[PBEsol] Ga3BP4 (P-43m): bulk modulus = 99 GPa
[MACE-MPA-0 (machine-learned potential)] AlInS3 (R3c): bulk modulus = 81 GPa
[PET-OMat-S (machine-learned potential)] As4 V1 Y1 (Pmn2₁): bulk modulus = 88 GPa
[MACE-MPA-0 (machine-learned potential)] Ir1 O4 W1 (Cmmm) (remark: doubtful: it relaxed to a cell whose proportions differ from the given one's by over 8%): bulk modulus = 233 GPa
[MACE-MPA-0+D3(BJ) (machine-learned potential)] ordered In₀.₅Al₁.₂₅Ga₀.₂₅O₃ (P1): bulk modulus = 164 GPa
[MACE-MPA-0+D3(BJ) (machine-learned potential)] ordered Al₁.₅In₀.₅O₃ (Pc): bulk modulus = 219 GPa
[PET-OMAD-S (machine-learned potential)] Hf2Zr2CN3 (Cmmm): bulk modulus = 241 GPa
[MACE-MPA-0 (machine-learned potential)] Al4 Cu1 Ru1 (I422): bulk modulus = 107 GPa
[Stillinger-Weber (force field)] Cd4 Hg1 Te6 Zn1 (Pm): bulk modulus = 44 GPa
[PBE] La4PN3 (Pm-3m): bulk modulus = 100 GPa
[PET-MAD-S 1.6 (machine-learned potential)] ordered TlCl₀.₅Br₀.₅ (R3̄m): bulk modulus = 20 GPa
[LDA] ordered ZnSe₀.₅S₀.₅ (P4̄m2): bulk modulus = 79 GPa
[MACE-MPA-0+D3(BJ) (machine-learned potential)] Hg2 Mg1 O6 Zn3 (C2): bulk modulus = 109 GPa
[MACE-MPA-0+D3(BJ) (machine-learned potential)] YAlO3 (R32): bulk modulus = 181 GPa [measured: YAlO3 (Pnma): bulk modulus 200.4 GPa]
[PBE] Cd2HfZrO6 (R3): bulk modulus = 136 GPa
[PET-MAD-S 1.6 (machine-learned potential)] ordered Al₀.₁₂₅In₀.₃₇₅Ga₀.₅As (P3m1): bulk modulus = 60 GPa